DFT results

With HSE06 on r2SCAN geometries, we obtain for the P-4m2 phase of InAlP2 in which cadmium substitutes for 12.5% of the indium atoms (1.4×10²¹ dopants per cm³) (ordered alloy supercell, periodic charge-neutral doping, pristine r2SCAN lattice constants, SOC not included) (remark: not checked against measurements) a p/NA of 1 and a calculated EC − EV of the undoped host of 2.266 eV.
With HSE06 on r2SCAN geometries, we obtain for GaAlAs2 (P-4m2) with Zn on 6.25% of the Al sites (6.8×10²⁰ cm⁻³) (ordered alloy, periodic array of neutral dopants, at the undoped r2SCAN lattice, no spin-orbit coupling) (remark: not checked against measurements) a p/NA of 1 and a calculated EC − EV of the undoped host of 1.825 eV.